DFT results

InAs model cluster In(OH)2(H2O)-AsH2 at the second intermediate of its indium–arsenic bond cleavage by H2SO4 in aqueous medium, 3 further explicit waters, etchant at 1 mol/L, its parts already together, a path on which the metal first binds the new group; at this point: with the bond whole and a new group other than water on the metal by ωB97M-V/SMD//B3LYP-D4 → Wiberg bond index of the In–As bond to the leaving group 0.57, central In atomic charge (IAO) 1.43 e, leaving As atom charge (IAO) 0.32 e